| Compound | Theory | Height of Ir above the clean surface's top atoms [Å] | Displacement of Ir from the lattice site [Å] | Distance from Ir to the nearest Si [Å] | Distance from Ir to the nearest Mo [Å] | Bader charge of Ir [e] | Largest displacement of a host atom [Å] |
|---|---|---|---|---|---|---|---|
| Mo3Si(110) slab with one Ir atom substituted at the Mo site 0.6 Å below its Si-terminated surface | rev-vdW-DF2 | -0.64 | 0.23 | 2.51 | 2.63 | -0.91 | 0.07 |